crystal; system; theory; remark; Fermi contact term for ⁶⁹Ga [MHz]; anisotropic part (A∥ − a_iso)/2 of the ⁶⁹Ga hyperfine interaction [MHz]
GaN; Li(i)–Li(Ga) pair, charge +1, spin 1, about Cs symmetry, nucleus: Ga with 4 N at 1.91 to 2.00 Å and 1 Li at 2.48 Å, 2.0 Å from the atom with the most spin; r2SCAN on HSE06 geometries; "the isotropic part lacks core polarization; in a test radical the isotropic part was over 25% off the all-electron value"; -46.2; 1.04